First-principles data

copper diffusion along the CSL heterointerface of Ru(0001) and Ti-terminated TiN(111) (lattices matched 16:13 by surface cells, in-plane rotation 13.9°, TiN lattice strained to fit by 0.3% and 0.3%) was studied in r²SCAN (remark: this method missed its lab check; an idealized interface), where its activation energy including any defect formation (along [2-1-10]) equals 3.93 eV, its activation energy including any defect formation (along [01-10]) equals 3.93 eV, its activation energy in the easiest direction minus the bulk's equals -0.82 eV and its activation energy in the easiest direction minus the bulk's, plus the segregation energy equals -1.44 eV.
Within RPBE, Bi diffusion in fcc Rh (bulk) (remark: the same calculation in r2SCAN missed its lab check) is found to have an activation energy including any defect formation of 2.94 eV.